Simulation summary

optB88-vdW run on tetragonal BaO [#129] finished: hole mass (harmonic mean over directions) = 1.691 m_e
GFN1-xTB (tight binding) run on rhombohedral SnSi4C5 [#160], +1.6% axial strain in the [0001] direction finished: hole mass (harmonic mean over directions) = 1.134 m_e, energy relative to the unstrained cell = 3.628 meV/atom, uniaxial stress, positive in tension = 6.204 GPa
SCAN run on tetragonal MgZnTe2 [#115] finished: hole mass (harmonic mean over directions) = 0.314 m_e
r2SCAN run on orthorhombic Ca2In2O5 [#46], +0.5% biaxial strain parallel to (001) (remark: doubtful) finished: hole mass (harmonic mean over directions) = 0.912 m_e
PBE run on hexagonal ZrSiC2 [#186] finished: hole mass (harmonic mean over directions) = 0.681 m_e
PBE run on AlB3N3P [P-6m2] finished: hole mass (harmonic mean over directions) = 0.546 m_e
PBE run on Sr2PdTeO6 [I4/m] finished: hole mass (harmonic mean over directions) = 1.359 m_e
PBEsol run on rhombohedral Sc2In2Al3N7 [#160], -3% biaxial strain parallel to (0001) finished: hole mass (harmonic mean over directions) = 0.599 m_e, energy relative to the unstrained cell = 32.65 meV/atom, mean in-plane stress, positive in tension = -17.48 GPa
PBE+D3(BJ) run on trigonal Ga5Al3Se8 [#156], +2% biaxial strain parallel to (0001) finished: hole mass (harmonic mean over directions) = 0.253 m_e, energy relative to the unstrained cell = 6.556 meV/atom, mean in-plane stress, positive in tension = 2.076 GPa
LDA run on tetragonal MgGeO2 [#99] finished: hole mass (harmonic mean over directions) = 1.597 m_e
LDA run on monoclinic Zn4Te3S [#8] finished: hole mass (harmonic mean over directions) = 0.228 m_e
r2SCAN run on monoclinic InAlO3 [#8], -1.5% axial strain in the [001] direction (remark: doubtful) finished: hole mass (harmonic mean over directions) = 3.420 m_e